collision-limit rate theory on ωB97M-V//ωB97X-D3(BJ) predicts that the gas-phase proton-transfer reaction In(CH3O)F2 + CH3OH → In(CH3O)2F + HF (remark: this method missed its lab check on rates; no saddle was found, and the real rate may be far lower) has a log10 of an upper bound on the reaction probability per collision (100 °C, high-pressure limit) of -5.2, a log10 of an upper bound on the reaction probability per collision (200 °C, high-pressure limit) of -4.4, a log10 of an upper bound on the reaction probability per collision (300 °C, high-pressure limit) of -3.9 and a log10 of an upper bound on the reaction probability per collision (400 °C, high-pressure limit) of -3.6. PBEsol on rescaled r²SCAN geometries predicts that a free-standing 0.71 nm thick (111) film of Ag (Fm-3m) (3 atomic layers, with 6.9 N atoms/nm² adsorbed in an ordered layer on the top face) (remark: not checked against measurements) has an adsorption energy per N atom (against ½ N2, negative if bound, without zero-point energy) of 2.96 eV. harmonic transition-state theory on optB88-vdW//rev-vdW-DF2 predicts that the reaction Ru(acac)2(CO)2* → Ru(acac)2(CO)* + CO* on Al/Ru-terminated RuAl(110) (acac: acetylacetonate) (remark: the same calculation in rev-vdW-DF2 missed its lab check on barriers) has a log10 of the forward rate constant in s⁻¹ (200 °C) of 9.0, a log10 of the forward rate constant in s⁻¹ (300 °C) of 9.9, a log10 of the forward rate constant in s⁻¹ (400 °C) of 10.5, a log10 of the backward rate constant in s⁻¹ (300 °C, per site at unit coverages) of -2.6 and a log10 of the reaction probability per collision from the gas (300 °C) of 0.0. HSE06 on r²SCAN geometries predicts that Ge on Ga's site at the Ga core of the perfect 60° dislocation in GaAs (F-43m) (Burgers vector 1/2⟨110⟩, line along ⟨110⟩, glide plane (111), core structure: glide set, with a 5/7 ring and a single period, one defect per 16.0 Å of line) (remark: not checked against measurements; includes the potential of a charged line, which depends on the cell) has a transition level above the bulk valence band (+1/-1, at the core) of 0.51 eV.